compound	symmetry	method	ΔHf [eV atom⁻¹]
TaCuPtPd	I-4m2	DFT (LDA)	-0.4
Y2ZrScSn4	Cm, no. 8	PET-MAD-S 1.6 (machine-learned potential)	-0.7
MoGe	Pm-3m, no. 221	MS2	0.0
Y2CoZnC	P4/mmm, no. 123	optB88-vdW	-0.5